Calculated properties

r2SCAN on r2SCAN+rVV10 geometries predicts that a surface Al atom (bonded to 4 O, and to F of the adsorbate; 1.1 Å below the adsorbate-free surface's top heavy atom) beside reacted WF6 (split into F5W (on Al and O) and F (on Al)) on bare amorphous Al2O3 (coverage 0.90 per nm²) (remark: one small patch, and a learned potential made the glass; other products may be lower) has a Bader effective charge of aluminum in the ground state of 2.50 e and a QTAIM charge of Al in the presence of the core hole, including the hole's charge of 2.99 e.